First-principles data

We ran PET-OMat-S (machine-learned potential) on the (100) surface of BaAgSF in P4/nmm (16.8 Å film) and found that its surface energy σ is 0.52 J m⁻².